Calculations on the reaction [C6H6O3P]* + HfCl4 → Cl* + [C6H6O3P]HfCl3* at a full inhibitor layer of phenylphosphonic acid (bound by PhPO3H2 → PC6H6O3* + ½ H2; 4.7 per nm²) on Cu (111), bare (1.48 nm² cell, gas at 10 Pa) with transition-state theory on r2SCAN+rVV10 (remark: not checked against measurements; a higher saddle may lie on the way; from a constrained structure, not a true saddle; includes a rearrangement of the surface; with estimated vibrations) yield an Arrhenius activation energy for reaction from the adsorbed state (250 °C) of 1.12 eV, a log₁₀ of the Arrhenius prefactor for the surface reaction starting from the adsorbed state, in s⁻¹, at 250 °C of 12.7, a log10 of the rate constant from the adsorbed state in s⁻¹ at 250 °C of 1.9, a log10(k<sub>rev</sub>/s⁻¹) at 250 °C of 8.7 and a log10 of the forward turnover frequency in s⁻¹ at 250 °C, neglecting the reverse reaction of -7.3.
With transition-state theory on optB88-vdW//r2SCAN+rVV10, we obtain for the reaction O-H* + Hf(NMe2)4 → O-Hf(NMe2)3* + HNMe2 (Hf(NMe2)4 = tetrakis(dimethylamido)hafnium) at a full inhibitor layer of butyl(dimethylamino)dimethylsilane (bound by SiMe2(nBu)(NMe2) + H* → SiC6H15* + C2H7N; 2.5 per nm²), less one molecule per cell, on amorphous HfO<sub>2</sub> film surface with an areal OH density of 6.7/nm² (1.19 nm² cell, gas at 10 Pa) (remark: not checked against measurements; one patch of a glass that a learned potential made; with estimated vibrations) an Arrhenius activation energy for reaction from the adsorbed state (250 °C) of 0.05 eV, a log10 of the rate constant from the adsorbed state in s⁻¹ at 250 °C of 12.6, a log10(k<sub>rev</sub>/s⁻¹) at 250 °C of 7.5 and a log10 γ (γ = reaction probability per collision) at 250 °C of -3.7.
Calculations on the reaction HfCp(OMe)3 → C8H13HfO3* + H* (by C-H scission, on the surface's metal atoms; HfCp(OMe)3 = (cyclopentadienyl)trimethoxohafnium) on bare cubic-phase TaN(100) with a distortion (1.54 nm² cell, gas at 10 Pa) with transition-state theory on r2SCAN+rVV10 (remark: this method missed its lab check on sticking probabilities; a structure isn't fully relaxed; the ideal slab's distortion is peculiar to this cell; with estimated vibrations) yield an Arrhenius activation energy for reaction from the adsorbed state (250 °C) of 1.18 eV, a log₁₀ of the Arrhenius prefactor for the surface reaction starting from the adsorbed state, in s⁻¹, at 250 °C of 12.8, a log10 of the rate constant from the adsorbed state in s⁻¹ at 250 °C of 1.5 and a log10 γ (γ = reaction probability per collision) at 250 °C of 0.0.
Calculations on the reaction [C6H5N]H* + MoO2(acac)2 → [C6H5N]MoO2(acac)* + Hacac (MoO2(acac)2 = bis(acetylacetonato)dioxomolybdenum) at a full inhibitor layer of aniline (bound by aniline + OH* → C6H6N* + H2O; 4.5 per nm²), less one molecule per cell, on amorphous Al<sub>2</sub>O<sub>3</sub> film surface with an areal OH density of 7.2/nm² (1.11 nm² cell, gas at 10 Pa) with transition-state theory on optB88-vdW//r2SCAN+rVV10 (remark: not checked against measurements; crowded by its periodic images; one patch of a glass that a learned potential made; the slab has a lower form; with estimated vibrations) yield an Arrhenius activation energy for reaction from the adsorbed state (250 °C) of 1.48 eV and a log10 of the rate constant from the adsorbed state in s⁻¹ at 250 °C of -3.9.
Calculations on the reaction Ru(tmm)(CO)3 → C7H5O3Ru* + H* (by C-H scission; Ru(tmm)(CO)3 = tricarbonyl(trimethylenemethane)ruthenium) on Ru(0001) at full monolayer H* coverage on fcc sites (1.01 nm² cell, gas at 10 Pa) with transition-state theory on optB88-vdW//r2SCAN+rVV10 (remark: r2SCAN+rVV10 missed its lab check on sticking probabilities; another reaction may be faster; with estimated vibrations) yield an Arrhenius activation energy for reaction from the adsorbed state (250 °C) of 2.02 eV, a log10 of the rate constant from the adsorbed state in s⁻¹ at 250 °C of -7.5, a log10(k<sub>rev</sub>/s⁻¹) at 250 °C of 10.5 and a log10 γ (γ = reaction probability per collision) at 250 °C of -19.8.
Calculations on the reaction MoCl5 → MoCl4* + Cl* at a full inhibitor layer of pyridine (bound by pyridine → C5H4N* + ½ H2; 4.5 per nm²) on bare TiN(100) (1.78 nm² cell, gas at 10 Pa) with transition-state theory on optB88-vdW//r2SCAN+rVV10 (remark: not checked against measurements; each molecule is taken to wait as the bound ion; from a constrained structure, not a true saddle; its electronic state is in doubt; the adsorbed precursor is ionized, so this holds only at about one per cell; the top may be a constrained point on the way into the layer; with estimated vibrations) yield an Arrhenius activation energy for reaction from the adsorbed state (400 °C) of 0.58 eV.
Calculations on the reaction Ru(acac)2(CO)2 → Ru(acac)(CO)2* + acac* (Ru(acac)2(CO)2 = bis(acetylacetonato)dicarbonylruthenium) on Mo (110), bare (1.54 nm² cell, gas at 10 Pa) with transition-state theory on r2SCAN+rVV10 (remark: this method missed its lab check on sticking probabilities; a higher saddle may lie on the way; a lower path may exist; a structure isn't fully relaxed; an unconfirmed saddle; the adsorbed molecule has a nearly broken bond; the saddle may be that of another motion; with estimated vibrations) yield an Arrhenius activation energy for reaction from the adsorbed state (250 °C) of 0.09 eV, a log₁₀ of the Arrhenius prefactor for the surface reaction starting from the adsorbed state, in s⁻¹, at 250 °C of 11.9 and a log10 of the rate constant from the adsorbed state in s⁻¹ at 250 °C of 11.0.
With transition-state theory on r2SCAN+rVV10, we obtain for the reaction [C4H9S]* + HfCl4 → Cl* + [C4H9S]HfCl3 at a full inhibitor layer of butanethiol (bound by BuSH → C4H9S* + ½ H2; 6.5 per nm²) on bare NiAl(110) surface (0.92 nm² cell, gas at 10 Pa) (remark: not checked against measurements; a higher saddle may lie on the way; an inhibitor lifts off the surface, over an unknown barrier; an unconfirmed saddle; with estimated vibrations) an Arrhenius activation energy for reaction from the adsorbed state (250 °C) of 1.51 eV, a log₁₀ of the Arrhenius prefactor for the surface reaction starting from the adsorbed state, in s⁻¹, at 250 °C of 12.5, a log10 of the rate constant from the adsorbed state in s⁻¹ at 250 °C of -2.1, a log10(k<sub>rev</sub>/s⁻¹) at 250 °C of 2.0 and a log10 γ (γ = reaction probability per collision) at 250 °C of -16.5.
Calculations on the reaction LaCp3 → C15H14La* + H* (by C-H scission; LaCp3 = tris(cyclopentadienyl)lanthanum) at a full inhibitor layer of (dimethylamino)trimethylsilane (bound by SiMe3(NMe2) → SiC5H14N* + ½ H2; 2.0 per nm²), less one molecule per cell, on W (110), bare (1.48 nm² cell, gas at 10 Pa) with transition-state theory on rev-vdW-DF2//r2SCAN+rVV10 (remark: not checked against measurements; a higher saddle may lie on the way; an unconfirmed saddle; with estimated vibrations) yield an Arrhenius activation energy for reaction from the adsorbed state (250 °C) of 0.52 eV, a log10 of the rate constant from the adsorbed state in s⁻¹ at 250 °C of 8.1, a log10(k<sub>rev</sub>/s⁻¹) at 250 °C of 1.1 and a log10 γ (γ = reaction probability per collision) at 250 °C of 0.0.
With transition-state theory on r2SCAN+rVV10, we obtain for the reaction Ru(tmm)(CO)3 → Ru(tmm)(CO)2* + CO (Ru(tmm)(CO)3 = tricarbonyl(trimethylenemethane)ruthenium) at a full inhibitor layer of pinacolborane (bound by HBpin + H* → BC6H12O2* + H2; 1.7 per nm²), less one molecule per cell, on amorphous Si3N4 with 4.3 NH2 and 4.3 NH per nm² (1.16 nm² cell, gas at 10 Pa) (remark: not checked against measurements; an unconfirmed saddle; its edge-sharing tetrahedra may be unusually reactive; one patch of a glass that a learned potential made; the slab has a lower form; with estimated vibrations) an Arrhenius activation energy for reaction from the adsorbed state (250 °C) of 1.69 eV, a log₁₀ of the Arrhenius prefactor for the surface reaction starting from the adsorbed state, in s⁻¹, at 250 °C of 13.6, a log10 of the rate constant from the adsorbed state in s⁻¹ at 250 °C of -2.6, a log10(k<sub>rev</sub>/s⁻¹) at 250 °C of 4.1 and a log10 γ (γ = reaction probability per collision) at 250 °C of -13.6.
Calculations on the reaction C4H9S* + H2O → BuSH + OH* at a full inhibitor layer of butanethiol (bound by BuSH + OH* → C4H9S* + H2O; 3.8 per nm²) on disordered RuO2 layer on Ru(0001), with 3.8 OH per nm² (a model of ruthenium's native oxide) (1.57 nm² cell, gas at 10 Pa) with transition-state theory on r2SCAN+rVV10 (remark: this method missed its lab check on layers' densities and losses; a higher saddle may lie on the way; a structure isn't fully relaxed; its electronic state is in doubt; one patch of a glass that a learned potential made) yield an Arrhenius activation energy for reaction from the adsorbed state (250 °C) of 1.87 eV, a log₁₀ of the Arrhenius prefactor for the surface reaction starting from the adsorbed state, in s⁻¹, at 250 °C of 14.2 and a log10 of the rate constant from the adsorbed state in s⁻¹ at 250 °C of -3.8.
Calculations on the reaction O-H* + MoCl5 → O-MoCl4* + HCl at a full inhibitor layer of ethanol (bound by EtOH + OH* → C2H5O* + H2O; 3.4 per nm²) on amorphous WO3 with 4.1 OH per nm² (a model of tungsten's native oxide) (1.46 nm² cell, gas at 10 Pa) with transition-state theory on HSE06-D3(BJ)//r2SCAN+rVV10 (remark: not checked against measurements; a surface atom is drawn up, over an unknown barrier; from a constrained structure, not a true saddle; one patch of a glass that a learned potential made; the products lie above the transition state; with estimated vibrations) yield an Arrhenius activation energy for reaction from the adsorbed state (400 °C) of 0.64 eV, a log10 of the rate constant from the adsorbed state in s⁻¹ at 400 °C of 8.4 and a log10 γ (γ = reaction probability per collision) at 400 °C of -1.5.
With transition-state theory on optB88-vdW//r2SCAN+rVV10, we obtain for the reaction MoO2Cl2 → MoO2Cl* + Cl* at a full inhibitor layer of (dimethylamino)trimethylsilane (bound by SiMe3(NMe2) → SiC5H14N* + ½ H2; 2.0 per nm²) on bare tetragonal W2N(001), of the β-Mo2N type (1.46 nm² cell, gas at 10 Pa) (remark: not checked against measurements; from a constrained structure, not a true saddle; its electronic state is in doubt; the slab has a lower form; with estimated vibrations) an Arrhenius activation energy for reaction from the adsorbed state (400 °C) of 1.11 eV, a log10 of the rate constant from the adsorbed state in s⁻¹ at 400 °C of 4.9, a log10(k<sub>rev</sub>/s⁻¹) at 400 °C of 5.4 and a log10 of the forward turnover frequency in s⁻¹ at 400 °C, neglecting the reverse reaction of 4.1.
Calculations on the reaction O-H* + Ru(EtCp)2 → O-Ru(EtCp)* + EtCpH (Ru(EtCp)2 = bis(ethylcyclopentadienyl)ruthenium) at a full inhibitor layer of butanethiol (bound by BuSH + OH* → C4H9S* + H2O; 4.1 per nm²), less one molecule per cell, on amorphous MoO3 with 4.1 OH per nm² (a model of molybdenum's native oxide) (1.46 nm² cell, gas at 10 Pa) with transition-state theory on optB88-vdW//r2SCAN+rVV10 (remark: not checked against measurements; a spectator ligand has slipped on or left its metal; from a constrained structure, not a true saddle; one patch of a glass that a learned potential made; with estimated vibrations) yield an Arrhenius activation energy for reaction from the adsorbed state (250 °C) of 2.00 eV, a log10 of the rate constant from the adsorbed state in s⁻¹ at 250 °C of -6.0 and a log10 γ (γ = reaction probability per collision) at 250 °C of -12.1.
Calculations on the reaction [C6H5N]H* + Hf(NMe2)4 → [C6H5N]Hf(NMe2)3* + HNMe2 (Hf(NMe2)4 = tetrakis(dimethylamido)hafnium) at a full inhibitor layer of aniline (bound by aniline + OH* → C6H6N* + H2O; 3.3 per nm²), less one molecule per cell, on hydroxylated (0001) surface of hexagonal La<sub>2</sub>O<sub>3</sub> with 10.0 OH groups per nm² (1.20 nm² cell, gas at 10 Pa) with transition-state theory on rev-vdW-DF2//r2SCAN+rVV10 (remark: not checked against measurements; the slab has a lower form; the surface has many forms, and lower ones may exist; with estimated vibrations) yield an Arrhenius activation energy for reaction from the adsorbed state (250 °C) of 1.15 eV, a log10 of the rate constant from the adsorbed state in s⁻¹ at 250 °C of -0.5 and a log10 γ (γ = reaction probability per collision) at 250 °C of -13.4.
With transition-state theory on rev-vdW-DF2//r2SCAN+rVV10, we obtain for the reaction O-H* + Si(nBu)(OH)3 → O-Si(nBu)(OH)2* + H2O (Si(nBu)(OH)3 = butyltrihydroxysilane) on amorphous SiO2 with 4.1 OH per nm² (1.45 nm² cell, gas at 10 Pa) (remark: this method missed its lab check on sticking probabilities; one patch of a glass that a learned potential made; the slab has a lower form; with estimated vibrations) an Arrhenius activation energy for reaction from the adsorbed state (250 °C) of 1.14 eV, a log10(k<sub>rev</sub>/s⁻¹) at 250 °C of -1.9 and a log10 γ (γ = reaction probability per collision) at 250 °C of -7.5.